Calculated properties

formula, symmetry, case, theory, result
SnMoSe4, P-6m2, under biaxial strain of -3% in the (0001) plane, rev-vdW-DF2, calculated bandgap 0.00 eV
ordered Cd0.5Zn0.5Se0.5Te0.5, P3m1, under biaxial strain of +2.25% in the (11-20) plane, PET-OMAD-S (machine-learned potential), average volume per atom 28.8 Å3/atom